Calculated properties

Calculations on Ca₂TaRu₂ (I4/mmm) with r2SCAN yield a ρ of 7.23 g/cm3, an energy relative to competing phases of 47 meV/atom, a cohesive energy of the solid of 5.11 eV atom⁻¹ and a total DOS at the Fermi energy of 0.52 per eV per atom.

With r2SCAN+rVV10, we obtain for NiAs-type TiTe (no spin) a ρ of 6.92 g/cm3, a cohesive energy of the solid of 4.43 eV atom⁻¹ and a total DOS at the Fermi energy of 0.765 per eV per atom.

Calculations on AgCuWTe₄ (I222) with r2SCAN+rVV10 yield a ρ of 6.96 g/cm3, an energy relative to competing phases of 72 meV/atom and a cohesive energy of the solid of 3.69 eV atom⁻¹.

With r2SCAN, we obtain for Ta₄W₂AuTe (Cmcm) a ρ of 15.46 g/cm3, an energy relative to competing phases of 104 meV/atom, a cohesive energy of the solid of 6.78 eV atom⁻¹ and a total DOS at the Fermi energy of 0.51 per eV per atom.

Calculations on Cu₃Cd₂Al₃Te₆Se₂ (P2) with r2SCAN yield a ρ of 5.32 g/cm3, an energy relative to competing phases of 34 meV/atom and a cohesive energy of the solid of 3.21 eV atom⁻¹.

With r2SCAN, we obtain for NbGe (P2₁3) a ρ of 8.11 g/cm3, an energy relative to competing phases of 69 meV/atom, a cohesive energy of the solid of 5.53 eV atom⁻¹ and a total DOS at the Fermi energy of 0.38 per eV per atom.

With r2SCAN+rVV10, we obtain for monoclinic SrAl₂O₄ a ρ of 3.60 g/cm3, an energy relative to competing phases of -1 meV/atom and a cohesive energy of the solid of 6.33 eV atom⁻¹.

With r2SCAN+D4, we obtain for Pt2AgAu3 (Cmcm) a ρ of 17.97 g/cm3, an energy relative to competing phases of 108 meV/atom and a total DOS at the Fermi energy of 0.39 per eV per atom.

Calculations on Ta₂CSb₂ (P3̄m1) with r2SCAN yield a ρ of 10.43 g/cm3, an energy relative to competing phases of 89 meV/atom, a cohesive energy of the solid of 6.05 eV atom⁻¹ and a total DOS at the Fermi energy of 0.41 per eV per atom.

With r2SCAN+rVV10, we obtain for RaCu₂TiS₄ (Ama2) a ρ of 4.94 g/cm3, an energy relative to competing phases of -40 meV/atom and a cohesive energy of the solid of 4.76 eV atom⁻¹.

With r2SCAN+rVV10, we obtain for KCu3S2 (Fd-3m) a ρ of 3.98 g/cm3, an energy relative to competing phases of 83 meV/atom and a cohesive energy of the solid of 3.75 eV atom⁻¹. As measured, KCu3S2 (CsAg3S2 type, C2/m) has a density of 4.46 g/cm³ (X-ray density, X-ray diffraction).

Calculations on Cu₄HfW₃O₁₆ (P1) with r2SCAN yield a ρ of 7.93 g/cm3 and a cohesive energy of the solid of 5.61 eV atom⁻¹.